Simulation summary

VMgBiO5 (P2_1/c, no. 14); DFT (r2SCAN); highest polar longitudinal frequency: 927 cm-1